FrNi(SeO4)2 in P-1
functional: r2SCAN+U shifted to the HSE06 gap
long-wavelength refractive index: 1.91
electronic dielectric constant: 3.66
real part of the complex refractive index at 589 nm: 2.11
Δn (long-wavelength limit): 0.232
double refraction for 589 nm light: 0.431
direct optical absorption onset E_onset at 1 μm⁻¹: 2.31 eV

cubic hafnium manganese germanide Hf4Mn7Ge6 in Im-3m, #229
functional: r²SCAN
Hf 5d partial density of states at the Fermi level per eV per Hf atom: 0.61
Mn 3d partial density of states at the Fermi level per eV per Mn atom: 0.65
Ge 4s partial density of states at the Fermi level per eV per Ge atom: 0.021
Ge 4p partial density of states at the Fermi level per eV per Ge atom: 0.15

triclinic C14H11AgN6O3 in P-1, #2
functional: r2SCAN+rVV10
average Ag Bader charge: 0.65 e
average C Bader charge: 0.35 e
average O Bader charge: -0.59 e
average N Bader charge: -0.93 e
average H Bader charge: 0.17 e

tetragonal La-Sc-Al compound LaScAl2 in P4/mmm, #123
functional: r²SCAN
unsigned quadrupole coupling constant (QCC) of Sc: 7.25 MHz
frequency of the uppermost Sc NQR line: 1.55 MHz
aluminum electric field gradient (Vzz): -0.49 ×10²¹ V/m²
Al-site field-gradient asymmetry parameter: 0.00
unsigned quadrupole coupling constant (QCC) of Al: 1.74 MHz
frequency of the uppermost Al NQR line: 0.522 MHz